{"formula": "Co4Pt4Cu intermetallic", "sg": "#12", "xc": "DFT-r2SCAN", "volume [Å3/atom]": 13.2}
{"formula": "gallium tantalum niobium oxide (GaTaNb4O12)", "sg": "#65", "xc": "DFT-r2SCAN", "ΔEf [eV per atom]": -2.72}